Computed values

Experiment gives Na (Im-3m) a bulk modulus of 6.42 GPa.
Task: estimate the PBEsol result for hcp sodium.
Answer: compression modulus 9 GPa

Task: estimate the PET-OMAD-S (machine-learned potential) result for zinc blende aluminium phosphide (+1.6% biaxial strain parallel to (110), zero out-of-plane strain).
Answer: minimum optical phonon frequency ω_min at the Γ point (imaginary modes negative) 412.4 cm⁻¹

Task: estimate the Stillinger-Weber (force field) result for ordered Zn0.5Hg0.5S (space group P-4m2, No. 115).
Answer: mixing enthalpy with respect to F-43m ZnS and F-43m HgS 15.76 meV atom⁻¹

Measurements on ZnO (zincite, P63mc) find an electron mobility of 200 cm²/(V s) (lattice mobility).
Q: What does PBEsol on HSE06 bands+SOC give for rock-salt ZnO (space group Fm-3m)?
A: The direction-averaged μe at 300 K is 399.9 cm²/(V s).